compound; symmetry; case; method; dNN(Mg–O) at q = +2 [Å]; dNN(Mg–O) at q = +1 [Å]; dNN(Mg–O) at q = 0 [Å]
ZrSiO4; I41/amd; interstitial Mg; HSE; 1.90; 1.92; 1.86